Calculated properties

the gas-phase reaction Ru(chd)(CO)2 + Si(OH)3(Si(OH)3) → Ru(Si(OH)3)2(chd)(CO)2, second reactant: a molecular model of an oxygen vacancy, which is an Si-Si bond; surface modeled: silica; chd: 1,3-cyclohexadiene by ωB97X-D3(BJ) -> Hirshfeld charge of Ru in the first reactant 0.30 e, length of the Si-Si bond of the second reactant that undergoes reaction 2.32 Å, MBO(Si–Si) for the reacting bond in the second reactant 0.88, Si Hirshfeld charge (reaction site, second reactant) 0.42 e
the gas-phase reaction RuO4 + Si(NH2)(OSiH3)3 → RuO3(OSi(OSiH3)3)(NH2), second reactant: a molecular model of an amino group on oxide; surface modeled: silicon oxynitride by ωB97X-D3(BJ) -> Hirshfeld charge of Ru in the first reactant 1.07 e, second reactant's reacting Si–N bond length 1.70 Å, MBO(Si–N) for the reacting bond in the second reactant 1.31, Si Hirshfeld charge (reaction site, second reactant) 0.58 e
gas-phase reaction RuO4 + Si(OH)(OSiH3)3 → RuO3(OSi(OSiH3)3)(OH), second reactant: a molecular model of a lone silanol; surface modeled: silica by ωB97X-D3(BJ) -> Hirshfeld charge of Ru in the first reactant 1.07 e, second reactant's reacting H–O bond length 0.96 Å, MBO(H–O) for the reacting bond in the second reactant 0.93
gas-phase reaction Ru(dmbd)(CO)2 + C6H5OH → RuH(OC6H5)(dmbd)(CO)2, second reactant: a molecular model of a phenolic hydroxyl; surface modeled: an oxidised carbon mask, or a resist; dmbd: 2,3-dimethylbutadiene by ωB97X-D3(BJ) -> Hirshfeld charge of Ru in the first reactant 0.30 e, second reactant's reacting H–O bond length 0.96 Å, MBO(H–O) for the reacting bond in the second reactant 0.96
the gas-phase oxidative addition Ru(CO)3 + N2H4 → Ru(NH2)2(CO)3 by ωB97X-D3(BJ) -> Hirshfeld charge of Ru in the first reactant 0.20 e, length of the N-N bond of the second reactant that undergoes reaction 1.42 Å, MBO(N–N) for the reacting bond in the second reactant 1.08, N Hirshfeld charge (reaction site, second reactant) -0.23 e
oxidative addition Ru(C6H6)(g) + H2(g) → RuH2(C6H6)(g) by ωB97X-V -> Hirshfeld charge of Ru in the first reactant 0.20 e
oxidative addition RuCl2(CO)2(g) + HCl(g) → RuHCl3(CO)2(g) by ωB97X-D3(BJ) -> Hirshfeld charge of Ru in the first reactant 0.47 e, second reactant's reacting Cl–H bond length 1.28 Å, MBO(Cl–H) for the reacting bond in the second reactant 0.99, Hirshfeld atomic charge q(Cl) in the second reactant -0.13 e
gas-phase reaction RuO4 + SiF(OSiH3)3 → RuO3(OSi(OSiH3)3)F, second reactant: a molecular model of a fluoride; surface modeled: silica by ωB97X-D3(BJ) -> Hirshfeld charge of Ru in the first reactant 1.07 e, second reactant's reacting Si–F bond length 1.58 Å, MBO(Si–F) for the reacting bond in the second reactant 1.22, Si Hirshfeld charge (reaction site, second reactant) 0.63 e
the gas-phase oxidative addition Ru(C2H5)Cp(CO) + SiH2Cl2 → Ru(SiH2Cl)(C2H5)CpCl(CO) by ωB97X-D3(BJ) -> Hirshfeld charge of Ru in the first reactant 0.29 e, second reactant's reacting Si–Cl bond length 2.04 Å, MBO(Si–Cl) for the reacting bond in the second reactant 1.18, Hirshfeld atomic charge q(Si) in the second reactant 0.35 e
gas-phase oxidative addition of NH3 to Ru(tmm)(CO)2 to give RuH(NH2)(tmm)(CO)2, tmm: trimethylenemethane by ωB97X-D3(BJ) -> Hirshfeld charge of Ru in the first reactant 0.34 e, second reactant's reacting N–H bond length 1.01 Å, MBO(N–H) for the reacting bond in the second reactant 1.00, Hirshfeld atomic charge q(N) in the second reactant -0.33 e
gas-phase oxidative addition Ru(PhEt) + CH3CH2I → Ru(C2H5)(PhEt)I, PhEt: ethylbenzene by ωB97X-V -> Hirshfeld charge of Ru in the first reactant 0.20 e
the gas-phase reaction Ru(tmm)(CO)2 + SiH(OSiH3)3 → RuH(Si(OSiH3)3)(tmm)(CO)2, second reactant: a molecular model of a hydride; surface modeled: silica; tmm: trimethylenemethane by ωB97X-D3(BJ) -> Hirshfeld charge of Ru in the first reactant 0.34 e, second reactant's reacting H–Si bond length 1.47 Å, MBO(H–Si) for the reacting bond in the second reactant 0.97
gas-phase oxidative addition Ru(cymene) + H2 → RuH2(cymene), cymene: p-cymene by ωB97X-V -> Hirshfeld charge of Ru in the first reactant 0.19 e